Computed values

gallium arsenide in F-43m, interstitial F at the core of the 30° Shockley partial dislocation with As core atoms, Burgers vector 1/6⟨112⟩, line along ⟨110⟩, glide plane (111), core structure: glide set, with its core atoms paired along the line, one defect per 16.0 Å of line
functional: r²SCAN
nearest-neighbor distance of F in bulk, q = -1: 2.30 Å
Löwdin charge of F in the bulk, charge state -1: -0.52 e

HfZrO4 in Pc, F on O's site next to Y on Hf's site, polar orthorhombic phase, Hf and Zr in alternate (001) planes, charge +1, spin 1/2, on the O site with 2 Hf and 1 Zr at a mean 2.11 Å, about C1 symmetry, nucleus: F with 1 Y at 2.20 Å, 1 Zr at 2.21 Å, 1 Hf at 2.23 Å and 1 O at 2.41 Å, part of the defect, 3.17 Å from the atom with the most spin
functional: HSE
remark: a lower, rearranged state exists; in a test radical the isotropic part was over 25% off the all-electron value
a_iso(¹⁹F): -1.04 MHz
¹⁹F dipolar hyperfine coupling T (A∥ = A_iso + 2T): 1.40 MHz

(001)-oriented polar orthorhombic ZrO2 (space group Pca2_1) between short-circuited titanium-terminated TiN(111) electrodes, 8 cation planes thick, rock-salt TiN strained to fit the film, abrupt single-domain model, polarization counted from cubic fluorite, with 1/2 O removed and 1/2 F added for each outermost cation at its top interface, polarized away from the top interface
functional: TASK on r2SCAN+rVV10 geometries
remark: the same calculation in HSE06 missed its lab check; a band edge is near the Fermi level in r2SCAN+rVV10, so carriers may spill into the film; electrons in the film probably pin an interface's barrier
electron Schottky barrier height with polarization pointing away from the interface: 0.93 eV
φ_Bn at the interface where P points from the film into the electrode: 0.15 eV
hole Schottky barrier height with polarization pointing away from the interface: 4.21 eV
φ_Bp at the interface where P points from the film into the electrode: 4.99 eV

Hf at the coincidence interface of Cu(111) with two sheets of graphene, one solute atom per 0.66 nm², matched at 12:13 surface cells, rotated by 16.1°, graphene strained by -1.5% and -1.5%
functional: r2SCAN+rVV10
remark: the same calculation in r2SCAN missed its lab check; an idealized interface, with no sites tried inside the graphene
Rice-Wang strengthening energy per solute atom (negative if embrittling) with the solute on the graphene fracture surface: 5.57 eV
ΔW_sep (per unit area, solute on graphene fracture surface): 1.36 J m-2

4H-silicon carbide in P6_3mc, Hg_Si center, 4H polytype, charge -1, spin 1/2, on the hexagonal site of Si, about C1 symmetry, nucleus: Hg with 4 C at 2.15 to 2.22 Å, part of the defect, 2.22 Å from the atom with the most spin
functional: PBEsol on HSE06 geometries
N↑ − N↓ in the atom's Voronoi cell: 0.110 electrons

freestanding ZrO2 membrane with (001) faces and 6 cation layers, derived from the polar oIII polymorph (Pca2_1), polar axis [001], 1×2 slab with 2 OH⁻ added to the positively poled face and 2 H⁺ to the negatively poled face, 1 Zr replaced by Mg and 1 O removed per 53 Å² cell, Mg in the outermost cation layer of the negatively poled face
functional: r2SCAN on r2SCAN+rVV10 geometries
remark: the same calculation in r2SCAN+rVV10 missed its lab check; the doped film is only metastable with the dopants in the middle; includes a rearrangement of a face with the dopants in the middle
E_seg, energy with the dopant at the segregated site minus that with it at the film center: -0.645 eV per Mg

α-alumina, Fe_Al center, defect charge +1, spin magnetic moment 2 μ_B
functional: r²SCAN
Fe self-force constant along the softest principal axis: 31.1 eV/Å²
on-site IFC of Fe (intermediate axis): 32.3 eV/Å²
maximum principal value of the onsite force-constant tensor Φ_ii of the iron atom: 35.3 eV/Å²

thermal ALD of Ni2Al3 on Al-terminated Ni2Al3(10-11) from Ni(iPr-amd)2, then AlH3(N(CH3)3), doses: 10 Pa for 2 s then 100 Pa for 10 s, with 5 s purges, iPr-amd: N,N'-diisopropylacetamidinate
functional: a mean-field microkinetic model on rev-vdW-DF2 (worse than guessing on published processes)
remark: this model missed its lab check; the precursor already loosens a ligand as it lands; the model has no sink for the precursor's carbon, so any that stays limits growth; saturation is unsure, as dense layers rebuild the surface; by-products leave only because the model's crowding weakens their binding; the cycles deposit an excess of the co-reactant's metal, with solid AlN favoured; the co-reactant alone keeps depositing its own metal
net Al growth per cycle at 100 °C: 4200 atoms/nm²
net Ni growth per cycle at 100 °C: 0.0079 atoms/nm²